DFT results

Crystal; Symmetry; Case; Functional; Remark; Result
underdense amorphous InGaZnO₄ of density 4.75 g/cm³; -; "O atom (bonded to 1 In and 2 Ga; 3.51 Å from the defect) at an O vacancy holding one H (charge +1; as H on metal; the missing O was bonded to 3 In; nearest metals In at 1.9 Å, In at 2.1 Å, In at 2.1 Å, Zn at 3.2 Å and Zn at 3.4 Å)"; HSE06 on r2SCAN geometries; "such values missed their lab check; a learned potential made the glass"; ¹⁷O QCC (C_Q) 5.45 MHz
alpha-quartz silicon dioxide; P3₂21; V_{Si}–V_{O} complex, spin magnetic moments of 0 and 1 μB in charge states +2 and +1, respectively, metastable in charge state +2; HISS; "a lower electronic state was found; it has rearranged away from the named sites; one charge is never the lowest (negative U); an unsure charge correction; this method missed its lab check"; "ε(2+/1+) − Ev 1.90 eV; Ec − ε(2+/1+) 7.07 eV"
pristine Mo(110); -; one impact of a neutral 25 eV F atom, 0° off normal, aimed 0.1 Å from the uppermost Mo, initial line of flight 0.10 Å from top Mo and 1.47 Å from Mo at depth 2.1 Å, T_sub = 0 K, at the time step with the largest force on the projectile; r2SCAN; "not checked against measurements; one trajectory, not a mean"; potential energy referenced to the undisturbed surface and a distant projectile 20.87 eV
the reaction Ru(cod)(CO)3* + O* → Ru(cod)(CO)2* + CO2* on Ru(0001); -; cod: 1,5-cyclooctadiene; harmonic transition-state theory on r2SCAN+rVV10//rev-vdW-DF2; "the same calculation in rev-vdW-DF2 missed its lab check on barriers; only an estimate, as no saddle converged"; common logarithm of the rate constant of the back reaction in s⁻¹ per site, at 300 °C and unit coverages 4.1
(010) 180° DW in polar Pca21-phase HfO₂; -; Pbca-like wall (tetragonal pattern reversed, polar layers in register), +2% biaxial strain across the polar axis; LDA on r2SCAN+rVV10 geometries; not checked against measurements; "EDW -6.3 mJ/m²; barrier for the whole wall to move one step, with oxygen staying in its cation tetrahedron 680.9 mJ/m²"